First-principles data

## ZnBe3Se4 in P-43m, substitutional F on the Se site
r²SCAN with HSE06 band edges results
zero-phonon energy for hole capture at a centre of charge -1: 1.92 eV
reorganization energy for hole capture by the q = -1 defect: 0.83 eV
avg. phonon energy (h⁺ capture at q = -1): 37 meV
classical barrier for nonradiative hole capture in charge state -1: 0.36 eV
Eem (radiative h⁺ capture, initial charge -1): 1.09 eV
FWHM at 300 K of the luminescence from hole capture by a centre of charge -1: 0.53 eV